crystal  space group  system  theory  remark  result
amorphous-phase SnO2  -  reaction Sn-O + NH3 → Sn-NH2 + H-O of one molecule with one Sn-O bond, site: 2.12 Å Sn–O bond (typical), attacked Sn CN 6 (O), leaving O with 4 Sn neighbours at 95°, 100° and 117° to the bond, end point of the reaction  r2SCAN+rVV10  a learned potential made the glass; other bonds change too  r(Sn_attacked–O_leaving) 2.87 Å; distance of the molecule's nitrogen atom from the attacked tin atom 2.14 Å; N–H distance (N from the molecule, H the transferred atom) 1.83 Å; O(leaving)–H(transferred) distance 0.97 Å
a single Zn adatom on Ta(100)  -  -  r2SCAN+rVV10  this method missed its lab check on metal adatoms  energy change on adsorbing an isolated atom on the surface (negative if bound) -1.948 eV
noncentrosymmetric orthorhombic Pca2₁ polymorph of ZrO2  -  (011)-oriented film under +2% epitaxial (biaxial) strain, coherent switching by the shift-across (SA) path through Pbcm  PBEsol  not checked against measurements  switching barrier Eb 134.9 meV per formula unit; ferroelectric polarization Ps along c, half of the total reversal 2P_s 69.5 μC/cm²
otherwise bare AlN(10-10)  -  reaction Ga(CH3)3(g) + NH2* → NH(Ga(CH3)2)* + CH4(g) (exchange with a surface group; the two bonds swap partners) at a surface Al atom, H on an adjacent N, 1.23 nm² surface cell  RPBE//r2SCAN+rVV10  not checked against measurements; other bonds change too; the reference surface relaxed to a lower form; the surface rearranged as it relaxed  energy of the separated products relative to the separated reactants -0.83 eV; energy change from separated reactants to products still adsorbed on the surface 0.21 eV
interstitial O near the interface of amorphous SiO2 on amorphous InGaZnO4  -  5.7 Å into the amorphous InGaZnO4 from interface 1, bonded to 1 In + 1 O + 1 Zn at charge +2, bonded to 2 Ga + 1 In + 1 Zn at charge -2, Fermi level at the VBM of amorphous InGaZnO4, against O2 molecules  r2SCAN  one site in one model; not converged with the cell's size; an unsure charge correction; its depth differs with its charge; not checked against measurements  formation energy of the +2 charge state 0.43 eV
surface obtained by adding 14.2 H atoms per nm² to bare W(110)  -  recoil ejection of H from the surface, 3.294 eV primary knock-on atom H in the topmost position, 3 H–W bonds to the slab, directed along the normal toward vacuum, 0.85 nm² cell, 0 K, one simulation  r2SCAN molecular dynamics  -  potential energy gain after 2.21 fs 0.57 eV; potential energy gain after 4.81 fs 1.63 eV; potential energy gain after 8.37 fs 2.55 eV; potential energy gain after 13.57 fs 2.88 eV; potential energy gain after 20.56 fs 3.03 eV
(001)-oriented tetragonal P4mm BaTiO3 sandwiched between SrO-terminated SrRuO3(001) (bottom) and Al(001) (top), with the electrodes shorted  -  17 cation planes thick, ending in TiO2, cubic perovskite SrRuO3 and fcc Al strained to fit the film, abrupt single-domain model  r2SCAN+rVV10  not checked against measurements  lower principal strain of the bottom electrode to fit the film (positive if tensile) 1.2 %; higher principal strain of the bottom electrode to fit the film (positive if tensile) 1.2 %; lower principal strain of the top electrode to fit the film (positive if tensile) -0.5 %; higher principal strain of the top electrode to fit the film (positive if tensile) -0.5 %
tetragonal SrTiO3  I4/mcm  Os on Ti's site, charge +2, spin 1, about C1 symmetry  HSE06  some of the distortion may be the host's own  combined contribution of all oxygen atoms to the net spin magnetisation 0.71 electrons; combined contribution of all osmium atoms to the net spin magnetisation 1.25 electrons; combined contribution of all strontium atoms to the net spin magnetisation 0.01 electrons; combined contribution of all titanium atoms to the net spin magnetisation 0.03 electrons
HfCl4···CH3C(O)OH reactant complex on the gas-phase protonolysis pathway to Hf(CH3C(O)O)Cl3 + HCl  -  spin multiplicity 1  PBE0-D3(BJ)//ωB97X-D3(BJ)  not checked against measurements  relative enthalpy ΔH at 298 K (isolated reactants taken as zero) -87.1 kJ/mol
Al(CH3CH(CH2)CH3)2(Me-amd)* → Al(CH3CH(CH2)CH3)(Me-amd)* + CH3CH(CH2)CH3* on the Al/Ru-terminated RuAl(110) surface  -  Me-amd: N,N'-dimethylacetamidinate  harmonic transition-state theory on rev-vdW-DF2  this method missed its lab check on barriers  lg(k_fwd/s⁻¹) at 200 °C 7.7; lg(k_fwd/s⁻¹) at 300 °C 8.5; lg(k_fwd/s⁻¹) at 400 °C 9.0; log10(k_rev/s⁻¹) at 300 °C, per site at unit coverages 2.1; log10 of the reactive sticking coefficient at 300 °C 0.0
interstitial H in amorphous In2O3 (in cells of 150 atoms)  -  site-averaged  HSE06 (relaxed in HSE06)  a learned potential made the glass; probably too shallow; leaves out levels buried in the valence band, so may be too shallow  filled Kohn-Sham level of H relative to the conduction band minimum, charge -1 -1.49 eV
TiN  Fm-3m  ordered alloy with C on 1 of 8 N sites, neutral Ti8N7C cell of symmetry Fm-3m, in tension along [100], other stresses relaxed  r2SCAN  -  interatomic distance of the most elongated Ti-N neighbor pair at 12.5% strain in tension 2.605 Å; interatomic distance of the most elongated Ti-N neighbor pair at 15% strain in tension 2.705 Å; interatomic distance of the most elongated Ti-N neighbor pair at 17.5% strain in tension 2.794 Å; interatomic distance of the most elongated Ti-N neighbor pair at 20% strain in tension 2.879 Å